Simulation summary

Crystal & Space group & System & Theory & Remark & Energy of formation [eV] \\
\hline
Mg4LaCu & P-62m & neutral Mg vacancy (next to 2 Cu, 2 La and 8 Mg), 54-atom cell, from the pure elements & DFT-LDA & doubtful: it includes the strain energy of another functional's geometry & 1.4 \\
ScNaAs$_2$O$_7$ & C2, #5 & neutral point defect V$_{O}$ (site 2 of 4), 33-atom cell, μ$_i$ = μ$_i$(pure element) & r2SCAN meta-GGA & - & 2.6 \\
SnPb$_2$SrTe$_4$ & P4/mmm, #123 & neutral point defect Sn$_{Te}$ (next to 2 Pb and 4 Sn), 32-atom cell, μ$_i$ = μ$_i$(pure element) & r2SCAN meta-GGA & - & 2.0 \\
Zn$_7$NiY$_2$ & P$\bar{4}$m2, #115 & neutral point defect V$_{Zn}$ (site 4 of 5), 30-atom cell, μ$_i$ = μ$_i$(pure element) & GGA-PBEsol & - & 0.8 \\
Ta$_2$ZrC$_3$ & Immm, #71 & neutral point defect B$_{i}$, 30-atom cell, μ$_i$ = μ$_i$(pure element) & GGA-PBEsol & - & 3.0 \\
Rb4AuICl2 & P2/m & neutral Au vacancy, 32-atom cell, from the pure elements & PET-OMat-S+D3(BJ) (machine-learned potential) & - & 0.4 \\
BaZn2Al & R3m & neutral Ba vacancy, 32-atom cell, from the pure elements & GGA-PBEsol & - & 2.2 \\
AlBN2 & R3m & neutral B-on-Al antisite, 52-atom cell, from the pure elements & optPBE-vdW & - & 0.2 \\
Bi$_2$O$_2$BrI & - & neutral point defect Bi$_{I}$ in a sheet, 24-atom cell, μ$_i$ = μ$_i$(pure element) & r2SCAN+D4 & - & 3.4 \\
Rh$_5$Y$_4$Mg & P4/mmm, #123 & neutral point defect V$_{Rh}$ (site 1 of 3), 40-atom cell, μ$_i$ = μ$_i$(pure element) & HSE06 hybrid DFT & doubtful: it includes the strain energy of another functional's geometry & 2.2 \\
RhY$_3$Ge$_3$ & P$\bar{1}$, #2 & neutral point defect Ge$_{Rh}$, 28-atom cell, μ$_i$ = μ$_i$(pure element) & r2SCAN meta-GGA & - & 1.6 \\
HfZrPd4In2 & P-6m2 & neutral In-on-Pd antisite (next to 3 Hf, 3 In, 4 Pd and 1 Zr), 32-atom cell, from the pure elements & GGA-PBEsol & - & 1.0 \\
Ru & R$\bar{3}$m, #166 & neutral point defect V$_{Ru}$ (site 2 of 2), 36-atom cell, μ$_i$ = μ$_i$(pure element) & HSE06 hybrid DFT & doubtful: it includes the strain energy of another functional's geometry & 3.1 \\
Ir$_2$Sr$_2$O$_7$ & Fd$\bar{3}$m, #227 & neutral point defect V$_{Ir}$, 44-atom cell, μ$_i$ = μ$_i$(pure element) & GGA-PBEsol & - & 5.1 \\
TaInOBr$_4$ & P1, #1 & neutral point defect H$_{i}$, 28-atom cell, μ$_i$ = μ$_i$(pure element) & vdW-DF3-opt1 & doubtful: it includes the strain energy of another functional's geometry & 0.8 \\
Y3Fe4Ga4 & I-42m & neutral Ga vacancy, 33-atom cell, from the pure elements & GGA-PBEsol & - & 2.4 \\
SnLa$_3$O$_2$ & I4/mmm, #139 & neutral point defect V$_{La}$ (4-fold site), 30-atom cell, μ$_i$ = μ$_i$(pure element) & HSE06 hybrid DFT & doubtful: it includes the strain energy of another functional's geometry & -0.2 \\
NiCo$_7$Fe$_8$ & I4/mmm, #139 & neutral point defect V$_{Co}$ (site 4 of 4), 32-atom cell, μ$_i$ = μ$_i$(pure element) & r2SCAN meta-GGA & - & 1.9 \\
Ru$_2$ScGe$_2$ & I4/mmm, #139 & neutral point defect Ru$_{Sc}$, 25-atom cell, μ$_i$ = μ$_i$(pure element) & SG4 & doubtful: it includes the strain energy of another functional's geometry & 4.3 \\
Sn$_4$Co$_3$ & R$\bar{3}$m, #166 & neutral point defect V$_{Sn}$ (6-fold site), supercell of 28 atoms, under tin-rich conditions & PET-OMat-S (machine-learned potential) & - & 2.9 \\
Hf$_3$N & P6$_3$22, #182 & neutral point defect Ne$_{i}$, supercell of 24 atoms, under hafnium-rich conditions & GGA-PBEsol & - & 4.9 \\
MgHfO3 & R-3 & neutral Mg vacancy, 70-atom cell, from the pure elements & SevenNet-0 (machine-learned potential) & - & 6.5 \\
In$_7$P$_6$Sb & R3m, #160 & neutral point defect Sb$_{i}$, 42-atom cell, μ$_i$ = μ$_i$(pure element) & vdW-DF2 & doubtful: it includes the strain energy of another functional's geometry & 3.6 \\
RhSrGeSi$_2$ & I4mm, #107 & neutral point defect V$_{Sr}$, 25-atom cell, μ$_i$ = μ$_i$(pure element) & r2SCAN+rVV10 & - & 4.0 \\
Hf3Co7Ni2 & C2/m & neutral Hf vacancy (20-fold site), 36-atom cell, from the pure elements & GGA-PBEsol & - & 5.2 \\
Al$_2$GaCuRh$_2$Hf$_3$ & Cm, #8 & neutral point defect V$_{Rh}$, 27-atom cell, μ$_i$ = μ$_i$(pure element) & PET-OMat-S (machine-learned potential) & - & 2.7 \\
Bi$_2$ZnPd$_9$ & P4/mmm, #123 & neutral point defect Pd$_{Bi}$, 24-atom cell, μ$_i$ = μ$_i$(pure element) & PET-MAD-S 1.6 (machine-learned potential) & - & 1.1 \\
Au$_6$CaGe$_2$ & P4/mmm, #123 & neutral point defect Ca$_{i}$, 36-atom cell, μ$_i$ = μ$_i$(pure element) & r2SCAN meta-GGA & - & -0.1 \\
Mg6InAl & P4/mmm & neutral Mg vacancy (next to 4 Al and 8 Mg), 32-atom cell, from the pure elements & DFT-LDA & doubtful: it includes the strain energy of another functional's geometry & 0.9 \\
SnCdCu$_2$S$_3$Se & Cm, #8 & neutral point defect V$_{Se}$, 32-atom cell, μ$_i$ = μ$_i$(pure element) & HSE06 hybrid DFT & doubtful: it includes the strain energy of another functional's geometry & 1.7 \\
PdPt$_3$Te$_8$ & C2/m, #12 & neutral point defect Pd$_{Te}$ (site 3 of 3), 36-atom cell, μ$_i$ = μ$_i$(pure element) & HSE06 hybrid DFT & doubtful: it includes the strain energy of another functional's geometry & 0.6 \\
HfBaAs$_2$ & R$\bar{3}$m, #166 & neutral point defect V$_{As}$, 28-atom cell, μ$_i$ = μ$_i$(pure element) & r2SCAN meta-GGA & - & 3.2 \\